First-principles data

GdCBr [No. 12] by r²SCAN+rVV10 -> principal component of the electric field gradient at the bromine site 2.91 ×10²¹ V/m², electric field gradient asymmetry η at the bromine nucleus 0.05, Br NQCC (absolute value) 21.7 MHz, highest-frequency Br NQR line 10.9 MHz
La3Mg3Pd2Au [No. 189] by DFT (r2SCAN) -> principal component of the electric field gradient at the lanthanum site 3.80 ×10²¹ V/m², electric field gradient asymmetry η at the lanthanum nucleus 0.68, La NQCC (absolute value) 18.9 MHz, highest-frequency La NQR line 3.86 MHz, principal component of the electric field gradient at the magnesium site 0.61 ×10²¹ V/m², electric field gradient asymmetry η at the magnesium nucleus 0.52
NaNi2CoO6 [No. 12] by r²SCAN+U -> principal component of the electric field gradient at the sodium site -0.84 ×10²¹ V/m², electric field gradient asymmetry η at the sodium nucleus 0.08, Na NQCC (absolute value) 2.12 MHz, highest-frequency Na NQR line 1.06 MHz, principal component of the electric field gradient at the nickel site -1.07 ×10²¹ V/m², electric field gradient asymmetry η at the nickel nucleus 0.45
MnCoPt3 [Cmcm] by DFT (r2SCAN) -> principal component of the electric field gradient at the manganese site -1.60 ×10²¹ V/m², electric field gradient asymmetry η at the manganese nucleus 0.20, Mn NQCC (absolute value) 12.8 MHz, highest-frequency Mn NQR line 3.80 MHz, principal component of the electric field gradient at the cobalt site -3.91 ×10²¹ V/m², electric field gradient asymmetry η at the cobalt nucleus 0.06
SrCu2Au4 [No. 139] by DFT (r2SCAN) -> principal component of the electric field gradient at the strontium site 0.90 ×10²¹ V/m², electric field gradient asymmetry η at the strontium nucleus 0.00, Sr NQCC (absolute value) 6.61 MHz, highest-frequency Sr NQR line 1.10 MHz, principal component of the electric field gradient at the copper site -0.17 ×10²¹ V/m², electric field gradient asymmetry η at the copper nucleus 0.00
ScNi7 [No. 225] by DFT (r2SCAN) -> principal component of the electric field gradient at the scandium site 0.00 ×10²¹ V/m²
NaZn2(SO3)2(OH)·H2O [No. 2] by r²SCAN+rVV10 -> principal component of the electric field gradient at the sodium site -1.23 ×10²¹ V/m², electric field gradient asymmetry η at the sodium nucleus 0.27, Na NQCC (absolute value) 3.09 MHz, highest-frequency Na NQR line 1.56 MHz
Mg2AgAu4Al [R-3m] by DFT (r2SCAN) -> principal component of the electric field gradient at the aluminum site -0.73 ×10²¹ V/m², electric field gradient asymmetry η at the aluminum nucleus 0.00, Al NQCC (absolute value) 2.57 MHz, highest-frequency Al NQR line 0.771 MHz